DFT results

| Crystal | Space group | System | Theory | Remark | Result |
|---|---|---|---|---|---|
| YCuOSe | P4/nmm | Mg on Cu's site | r2SCAN with HSE06 band edges | further charges may be stable | ZPL energy for hole capture by the -1 charge state 2.15 eV; lattice reorganization energy λ (h⁺ capture, initial q = -1) 0.50 eV; average vibrational quantum for hole capture by a center of charge -1 25 meV; S (Huang–Rhys, lower bound) for h⁺ capture at q = -1 20.3; crossing-point barrier for nonradiative multiphonon hole capture by the center in charge state -1 1.36 eV; emission maximum assuming radiative hole capture by a center of charge -1 1.65 eV |
| SrBi$_2$O$_4$ | C2/m | Ni atom occupying a Bi lattice site (NiBi), site 4i at 0.42 0 0.73 | hybrid DFT (HSE06) | - | zero-phonon line for electron capture in charge state 0 2.18 eV; lattice relaxation energy for electron capture by the 0 charge state 1.31 eV; mean phonon energy ħω for electron capture at q = 0 64 meV; lower limit of the Huang-Rhys parameter for electron capture at q = 0 20.5; classical energy barrier to non-radiative electron capture by the defect in charge state 0 0.15 eV; E$_{em}$ (radiative e⁻ capture, initial charge 0) 0.87 eV |
| zircon-type bismuth vanadate | - | Pb atom occupying a Bi lattice site (Pb$_\text{Bi}$) | r2SCAN with HSE06 band edges | further charges may be stable | zero-phonon line for electron capture in charge state 0 2.84 eV; lattice relaxation energy for electron capture by the 0 charge state 0.64 eV; mean phonon energy ħω for electron capture at q = 0 71 meV; lower limit of the Huang-Rhys parameter for electron capture at q = 0 9.0; classical energy barrier to non-radiative electron capture by the defect in charge state 0 1.89 eV; E$_{em}$ (radiative e⁻ capture, initial charge 0) 2.20 eV |
| zinc orthostannate | P4$_1$22 | Zn vacancy (VZn), site 4a at 0 0.22 0 | hybrid DFT (HSE06) | - | zero-phonon line for electron capture in charge state -1 2.09 eV; lattice relaxation energy for electron capture by the -1 charge state 1.16 eV; mean phonon energy ħω for electron capture at q = -1 48 meV; lower limit of the Huang-Rhys parameter for electron capture at q = -1 24.3; classical energy barrier to non-radiative electron capture by the defect in charge state -1 0.18 eV; E$_{em}$ (radiative e⁻ capture, initial charge -1) 0.93 eV |
| AgSnO(PO₄) | C2/c, #15 | N_O defect, 8f (0.09, 0.22, 0.63) | r2SCAN with HSE06 band edges | - | zero-phonon line for electron capture in charge state 0 1.37 eV; lattice relaxation energy for electron capture by the 0 charge state 0.82 eV; mean phonon energy ħω for electron capture at q = 0 72 meV; lower limit of the Huang-Rhys parameter for electron capture at q = 0 11.5; classical energy barrier to non-radiative electron capture by the defect in charge state 0 0.09 eV |
| BaPd(SO4)2 | C2/m | interstitial H | r2SCAN with HSE06 band edges | - | ZPL energy for hole capture by the 0 charge state 2.02 eV; lattice reorganization energy λ (h⁺ capture, initial q = 0) 1.07 eV; average vibrational quantum for hole capture by a center of charge 0 73 meV; S (Huang–Rhys, lower bound) for h⁺ capture at q = 0 14.7; crossing-point barrier for nonradiative multiphonon hole capture by the center in charge state 0 0.21 eV; emission maximum assuming radiative hole capture by a center of charge 0 0.95 eV |
| Bi2O2Se | C2/c | N on O's site | r2SCAN+rVV10 with HSE06 band edges | further charges may be stable | zero-phonon line for electron capture in charge state 0 1.10 eV; lattice relaxation energy for electron capture by the 0 charge state 0.51 eV; mean phonon energy ħω for electron capture at q = 0 20 meV; lower limit of the Huang-Rhys parameter for electron capture at q = 0 25.3; classical energy barrier to non-radiative electron capture by the defect in charge state 0 0.17 eV; E$_{em}$ (radiative e⁻ capture, initial charge 0) 0.59 eV |
| hafnium disulfide | R$\bar{3}$m | S self-interstitial (S$_\text{i}$) | r2SCAN+rVV10 with HSE06 band edges | - | zero-phonon line for electron capture in charge state +2 1.01 eV; lattice relaxation energy for electron capture by the +2 charge state 0.90 eV; mean phonon energy ħω for electron capture at q = +2 22 meV; classical energy barrier to non-radiative electron capture by the defect in charge state +2 0.00 eV |